crystal, symmetry, system, method, remark, result, experiment
francium cesium copper bromide Fr2Cs2CuBr3, "Cmmm, No. 65", -, GGA-PBEsol, -, bulk modulus 11 GPa, -
rubidium magnesium indium chloride RbMgInCl6, "P312, No. 149", -, GGA-PBEsol, -, enthalpy of formation -1.65 eV atom⁻¹, -
Au2TiAl intermetallic, "P4/mmm, No. 123", -, optB86b-vdW, -, density of electronic states g(E) within roughly 0.2 eV on either side of the Fermi level 0.656 states/eV per atom; degree of spin polarisation around EF -2.34 %; highest spin moment of any atom 0.572 Bohr magnetons, -
Zr4Si3Ge, "Pm, No. 6", -, PET-MAD-S 1.6 (machine-learned potential), -, shear sound speed (polycrystalline) 3.709 km/s; ΘD (elastic) 466.8 K, -
NaTbO2, I41/amd, -1% biaxial strain in the (001) plane, GGA-PBEsol, -, cell parameter a 4.557 Å; c 10.40 Å; density ρ 6.576 g cm⁻³; ⟨dNN⟩ 2.292 Å; minimum first-shell distance around Na 2.300 Å; maximum distance from Na to its first-shell neighbors 2.300 Å, "unstrained NaTbO2 (α-LiFeO2 type, I41/amd): a = 4.631, c = 10.374 Å"
PbAuAsO4, "P-1, No. 2", -, r2SCAN+rVV10, doubtful, orientationally averaged effective hole mass (harmonic average) 2.804 m_e, -
Ge2SSe2Te, "P3m1, No. 156", -, r2SCAN+rVV10, -, lowest Γ-point phonon frequency excluding acoustic modes (imaginary reported as negative) 23.87 cm^-1, -
MgTaRu2 intermetallic, "Fm-3m, No. 225", -, HSE, -, lowest Γ-point phonon frequency excluding acoustic modes (imaginary reported as negative) 153.2 cm^-1, -
titanium tungsten vanadium carbide TiWVC3, "P3m1, No. 156", +1% (10-10) biaxial strain, PET-OMAD-S (machine-learned potential), without LO-TO splitting, top zone-centre optical mode 683 cm^-1, -
InMoO4F, C2/m, +1.5% uniaxial strain along [001], GGA-PBEsol, -, cell volume per atom 17.6 Å³ per atom, -
Pt7Ag intermetallic, "Fm-3m, No. 225", -, GGA-PBEsol, -, cell volume per atom 15.1 Å³ per atom, -
titanium ruthenium molybdenum nitride Ti2RuMoN4, "P-6m2, No. 187", lattice parameters set to Ti2NbMoN4 values, HSE12+SOC, -, density of electronic states g(E) within roughly 0.2 eV on either side of the Fermi level 0.391 states/eV per atom, -
CuCdOS, "P4/nmm, No. 129", +1.5% (100) biaxial strain, HSE, without LO-TO splitting, top zone-centre optical mode 635 cm^-1, -
rhodium zinc germanide Rh4ZnGe2, "P4/mmm, No. 123", -, GGA-PBEsol, -, bulk modulus 211 GPa, -
WMoPt2 intermetallic, "I4/mmm, No. 139", -, GGA-PBEsol, -, enthalpy of formation -0.26 eV atom⁻¹, -
sodium thallium indium iodide Na2TlInI4, "P2/m, No. 10", -, HSE, -, computed Eg 3.01 eV, -